DFT results

the monolayer MoTe2/Nb0.6Si0.4O2.3 interface was studied in dielectric-dependent PBE0 (remark: a learned potential made the glass; this method failed its lab check), where its computed band-gap energy of the gate insulator equals 6.138 eV.

Within dielectric-dependent PBE0, the GaN/SiO1.22N0.52 interface (remark: a learned potential made the glass) is found to have a computed band-gap energy of the gate insulator of 6.576 eV.